Computed values

| Formula | Space group | System | Functional | Remark | Result |
|---|---|---|---|---|---|
| model 2 of an amorphous SiO2 film on amorphous InGaZnO4 | - | O atom (bonded to 2 Si at 1.54 to 1.66 Å with an angle of 160°; 2.4 Å from the defect's centre; 2.8 Å into the amorphous SiO2 from the interface) at an O vacancy (charge +2; 0.4 Å into the amorphous SiO2 from the interface) in a stack | r2SCAN ΔSCF on HSE06 geometries | atoms' shifts narrowly missed their lab check; one small model of the interface; includes a wider rearrangement of the stack; a final state kept from drawing electrons into an empty level; includes this model's interface dipole | core-level O 1s binding-energy shift (relative to the mean line inside the amorphous InGaZnO4 without the defect) 4.28 eV |
| ZrO2:Sr (Pca2₁, 3.12% cation-site substitution, 1.56% of O sites vacant for charge balance) | - | (111) film, equibiaxial strain -1%, one SQS realization, cell contents Zr31SrO63 | r2SCAN+rVV10 | - | mean Born effective charge of Sr 2.66 e; mean Born effective charge of Zr 5.35 e; mean Born effective charge of O -2.67 e |
| Si(111) terminated with 1 ML H (one per top Si atom) and carrying an extra 5.2 H/nm² | - | simulation cell with a 1.15 nm² cross-section parallel to the surface | RPBE//r2SCAN+rVV10 | a rebuilt layer, which a real surface needn't reach; r2SCAN+rVV10 missed its lab check on level shifts | shift of the vacuum level from the unmodified surface (against the potential deep in the slab) 0.08 eV |
| a-InZnO (In:Zn = 2:1) | - | Zn atom (bonded to 4 O; 1.99 Å from the defect) at an O vacancy (charge +2; the missing O was bonded to 1 In and 3 Zn; nearest metals Zn at 2.0 Å, Zn at 2.0 Å, Zn at 2.3 Å, In at 2.7 Å and In at 3.3 Å) | DFT (r2SCAN) | such values missed their lab check; a learned potential made the glass | quadrupole coupling C_Q of ⁶⁷Zn -21.5 MHz; field-gradient asymmetry η 0.84 |
| formation of SiIN(C(CH3)(NCH(CH3)2))(CH(CH3)2)* and I* from SiI2N(C(CH3)(NCH(CH3)2))(CH(CH3)2)* on the NiSi2(111) surface terminated by Si atoms | - | - | rev-vdW-DF2 | not checked against measurements | reaction energy (each species adsorbed separately) -0.60 eV |
| vapor-phase elimination of atomic I from VI4 to give VI3 | - | - | CCSD(T)//ωB97X-D3(BJ) | not checked against measurements; some of this molecule's thresholds have a large triples correction | bond dissociation energy at 0 K 2.01 eV |
| tetragonal AlRe2 | No. 139 | random vacancies on the Al sublattice, Al-site fraction 19%, overall site fraction 6.2/100, no phonons, direction-averaged | LDA + Kubo-Greenwood on PBEsol geometries | not checked against measurements; a cell changed shape, which a film might not allow | residual resistivity 50.5 μΩ cm; residual resistivity per defect concentration 8.2 μΩ cm per % of sites |
| HF-induced splitting of Si(NH2)3-CH2SiH3 (SiCN model cluster) at its Si–C bond under aqueous conditions | - | 3 added explicit waters, c(etchant) = 1 mol/L, along the associative path | LC-ωPBE-D3(BJ)/SMD//B3LYP-D4 | this method missed its lab check | Gibbs energy of the product complex relative to the separated reactants (25 °C) -127.1 kJ/mol |